r2SCAN+U predicts that NaFe(SeO3)2 in #33 has a volume of 13.8 Å³/atom.
r2SCAN meta-GGA gives a neutral vacancy on the oxygen sublattice in Ca6HfO8 in #225 (in the oxygen-rich limit) a formation energy of 7.20 eV.
r2SCAN meta-GGA gives Ga3AlN4 in Pm a volume of 11.2 Å³/atom.
r2SCAN+rVV10 gives CdSb2S4 in #12 a net magnetic moment of 0.00 μB/atom.
r2SCAN, harmonic gives AgPd3S4 in P42/m a lowest optical phonon at Γ (negative if imaginary) by r2SCAN of 69 cm⁻¹, a highest phonon at Γ without the LO shift by r2SCAN of 381 cm⁻¹, a lowest phonon among the waves that double the cell (negative if imaginary) by r2SCAN of 36 cm⁻¹, a most imaginary phonon (negative, or 0 if there is none) by r2SCAN of 0 cm⁻¹, a top of the phonon spectrum by r2SCAN of 381 cm⁻¹ and a mean phonon frequency by r2SCAN of 216 cm⁻¹.
r2SCAN meta-GGA predicts that Fe5Al2Ge in #139 has a net magnetic moment of 0.00 μB/atom.
HSE06 hybrid DFT predicts that Ag2CdSnTe4 in #121 has a computed least direct gap of 0.59 eV and a computed band gap with spin-orbit coupling of 0.34 eV.
r2SCAN meta-GGA predicts that CsSnS3(100) in #2 has a surface energy of 0.21 J/m2.